Zn4InGaO7 in P63/mmc; DFT (PBEsol); calculated min. direct gap 1.015 eV
Fe7O8 in R-3m, rhombohedral, -1.5% uniaxial strain along [0001]; DFT (PBEsol); density of electronic states g(E) within roughly 0.4 eV on either side of the Fermi level 0.780 states/eV per atom; electron spin polarization in an energy window around EF -15.12 %; highest spin moment of any atom 3.561 μ_B; strain-induced change in total energy 1.072 meV/atom; uniaxial stress σ (positive in tension) -1.954 GPa
HfZrO4 in P2_1, monoclinic, -1.2% biaxial strain in the (001) plane; PBE0@PBE; calculated min. direct gap 6.502 eV
In6GaSb7 in R3m; PET-OMAD-S (machine-learned potential) (remark: without LO-TO splitting); highest-frequency Γ mode without LO–TO splitting 200 1/cm
Li6F5Br in P2/m, monoclinic; DFT (PBE) (remark: doubtful); hole effective mass (harmonic mean over directions) 0.574 m₀
ScAlN2 in P-6m2, hexagonal, on the lattice of GaAlN2; DFT (PBE) (remark: without LO-TO splitting); highest-frequency Γ mode without LO–TO splitting 841 1/cm
Cs2Te in Fm-3m, cubic; PET-OMat-S (machine-learned potential); polycrystalline P-wave velocity 2.076 km s⁻¹; aggregate shear-wave velocity VS 1.076 km s⁻¹; θD from elastic constants 91.10 K
ZrPtS4 in P2/m, monoclinic, -1.6% biaxial strain in the (100) plane; PBE+D3(BJ); maximum distance from Zr to its first-shell neighbors 2.543 Å; strain component in the direction normal to (100) 1.294 %